Computed values

Sb substituting for Se (site 3 of 7) in InGa7TeSe7 in P3m1 (1 in 21) was studied in r²SCAN+D3(BJ) (remark: doubtful: the moment doesn't fit the electron count, so bands are partly filled on this k-mesh), where its net spin moment of the cell equals 0.613 μB and its largest spin moment on one atom equals 0.113 μB.
The (110) surface of Zr2Ti3Ni2 in C2/m, no. 12 (14.3 Å thin film) was studied in PBEsol, where its density of states within about 0.2 eV of the Fermi level equals 1.263 states/eV per atom.